Computed values

MACE-MPA-0+D3(BJ) (machine-learned potential) gives Zn2SnGe2O8 [C2/m] (remark: doubtful: the cell and its end members may not have kept one structure) an energy relative to the composition-weighted average of Zn2Ge3O8 and Zn2Sn3O8 in their C2/m forms of 27.63 meV per atom.